DFT results

freestanding (111)-oriented film of cubic HfO2 (P-43m, 5 cation layers thick), clean surface, symmetry-constrained by PBEsol on r²SCAN+rVV10 geometries (remark: not checked against measurements; keeps its phase only while its symmetry is held) -> specific surface energy (mean of both faces) 1.18 J/m2, energy measured from that of the bulk P21/c monoclinic structure 481.8 meV per cation, magnitude of the vacuum potential step across the slab 0.05 eV
vacuum-separated ZrO2 (100) slab containing 10 cation planes and constructed from the tetragonal structure (space group P42/nmc), indexed with a = 3.6 Å, b = 3.6 Å, c = 5.2 Å, no adsorbates by LDA on r²SCAN+rVV10 geometries (remark: not checked against measurements; it may have no barrier to the lower form; only metastable) -> specific surface energy (mean of both faces) 1.79 J/m2, energy measured from that of the bulk P21/c monoclinic structure 473.7 meV per cation, magnitude of the vacuum potential step across the slab 0.00 eV